DFT results

Li5Mg (space group P-62m); r2SCAN; ΔH_f -0.02 eV/atom
RuTa4W3 (space group C2/m); PBEsol; ΔH_f -0.20 eV/atom
CuF6Y (space group R-3); HSE06 (remark: doubtful: it relaxed to a cell whose proportions differ from the given one's by over 8%); ΔH_f -2.90 eV/atom
Ga2Mn7O6 (space group C2/m); r2SCAN; ΔH_f -1.43 eV/atom